{"formula": "EuO4P", "sg": "No. 14", "case": "neutral vacancy on the O sublattice (V_O) (site 4 of 4), periodic cell with 24 atoms", "xc": "HSE06", "spin polarisation in the vicinity of the Fermi level [%]": 100, "net spin magnetisation per cell [Bohr magnetons]": 26}
{"formula": "AlCoRhRu", "sg": "No. 156", "case": "(11-20) face, thickness t = 6.8 Å", "xc": "LDA", "remark": "doubtful: it includes the strain energy of another functional's geometry", "γ_surf [J/m2]": 2.7}